Computed values

| Formula | System | Functional | Remark | Energy of the transition state less that on the clean surface, both relative to the gas [eV] |
|---|---|---|---|---|
| the reaction Rh(C2H4)2(acac)* → Rh(C2H4)(acac)* + C2H4* on Rh(211) precovered with 4.5 Si per nm² | 1.78 nm² cell, acac: acetylacetonate | RPBE//rev-vdW-DF2 | it binds differently on the clean surface | 0.64 |
| the reaction SiH2Cl2* → SiHCl2* + H* on Si-terminated CoSi2(111) precovered with 3.6 CO per nm² | 1.12 nm² cell | rev-vdW-DF2 | this method missed its lab check on clean surfaces' barriers; the clean surface's value is doubtful; it binds differently on the clean surface | 0.36 |